Computed values

formula; space group; system; theory; remark; highest phonon wavenumber at q = 0 (without LO–TO splitting) [cm⁻¹]
NaLaRuH6; F-43m; -; PET-OMAD-S (machine-learned potential); without LO-TO splitting; 1785
BeCu2Cl4; I-42m, tetragonal; -; DFT-r2SCAN; without LO-TO splitting; 528
VMoAs2; P-3m1, trigonal; -; DFT-HSE06; without LO-TO splitting; 325
B2 PdAl; -; +1.2% biaxial strain in the (001) plane; SG4; "doubtful: the k-mesh, or the interpolation on it, may be too coarse; without LO-TO splitting"; 241